Computed values

ZrSiO4 [I4_1/amd, no. 141], Ni_Si center
functional: r2SCAN with HSE06 band edges
remark: less sure for a partly filled d or f shell; the host's gap may be too narrow; this method missed its lab check
(+/0) level relative to the valence band maximum: 1.04 eV
(+/0) level's depth below the conduction band minimum: 5.41 eV
(0/-) level relative to the valence band maximum: 1.80 eV
(0/-) level's depth below the conduction band minimum: 4.65 eV
(-/2-) level relative to the valence band maximum: 3.68 eV
(-/2-) level's depth below the conduction band minimum: 2.76 eV

amorphous Ga-Zn-O with Ga:Zn = 1:2, O atom (bonded to 4 Zn; 3.21 Å from the defect) at an O vacancy (charge +2; the missing O was bonded to 1 Ga and 2 Zn; nearest metals Zn at 2.4 Å, Ga at 2.4 Å, Zn at 3.0 Å, Zn at 3.2 Å and Zn at 3.5 Å)
functional: DFT (r2SCAN)
remark: not checked against measurements; a learned potential made the glass; without the cell's charged background, about 0.2 eV higher per unit of positive charge; with the core hole its sign may differ
initial-state O 1s binding energy relative to the average for oxygen in the defect-free film: 0.59 eV
defect-induced initial-state shift in the O 1s binding energy of the same atom: 0.35 eV

4H-SiC, Ga_Si-H_i, at a cubic (k) Si lattice site, total spin moment 1 μB in the -1 charge state and 0 μB in the -2 charge state
functional: HISS
remark: one charge is never the lowest (negative U); the pair isn't bound at some charges; from an extrapolated curve; such barriers missed their lab check, and real ones can be far lower
ΔEb for hole capture, q = -2 (classical, from potential energy curves along the configuration coordinate): 0.75 eV

baddeleyite (ZrO2), Cu_Zr center, q = -1
functional: DFT (r2SCAN)
remark: the ground state's spin is unsure
2-atom average of the O net atomic charge (Bader) at 3.1 Å from the defect center: -1.31 e
Bader partial charge q on one zirconium atom lying 3.2 Å from the defect center: 2.66 e
Bader partial charge q on one zirconium atom lying 3.5 Å from the defect center: 2.66 e
3-atom average of the Zr net atomic charge (Bader) at 3.6 Å from the defect center: 2.66 e
2-atom average of the Zr net atomic charge (Bader) at 4.1 Å from the defect center: 2.67 e

P at a subsurface interstitial site of Rh(100), P coverage of 1.7 atoms/nm², most favorable site 2.15 to 4.3 Å beneath the surface
functional: rev-vdW-DF2
remark: a host atom moved far off its site
maximum host-atom displacement: 1.31 angstrom
host strain energy E_strain: 3.05 eV

am-InGaZnO4, In atom (neighbours O at 2.00, 2.13 and 2.15 Å; H at 1.73 Å; nearest metal Zn at 3.29 Å; 1.73 Å from the defect) at an O vacancy with one H 3.5 Å away (charge -1; as H on metal; the missing O was bonded to 3 In and 1 Zn; the metals nearest to the vacant site are Zn at 1.5 Å, Zn at 1.7 Å, Zn at 1.8 Å, Zn at 2.4 Å and Zn at 3.2 Å)
functional: HSE06 on r2SCAN geometries
remark: such values missed their lab check, which had only other elements; a learned potential made the glass; metals trap two of the electrons, and in HSE06 such forms are almost never as stable as charge +1; includes a lasting rearrangement of the glass
¹¹⁵In nuclear quadrupole coupling constant (C_Q): -434 MHz
electric field gradient asymmetry parameter: 0.24

intermetallic Zr4Al3 [P6/mmm, no. 191], random distribution of zirconium vacancies, starting from ferromagnetic order, with defects on 11% of zirconium positions, or 6.2 out of 100 sites in the crystal
functional: DFT (PBEsol)
remark: many defects may have changed form on relaxing; relaxed without spin
density of states at the Fermi level: 0.69 states/(eV atom)

wurtzite AlN [P63mc], Li on Al's site next to Si on Al's site, charge -1, C1 symmetry, local vibrational mode: the only one, mainly a stretch of N-Si
functional: DFT (r2SCAN)
remark: may lie within the host's longitudinal optical band
change in harmonic wavenumber when the defect's silicon-28 atom is replaced by silicon-30: -5.9 cm⁻¹
isotopic shift in harmonic frequency on replacing ¹⁴N with ¹⁵N at a site 1.71 Å from the defect's Si: -17.9 cm⁻¹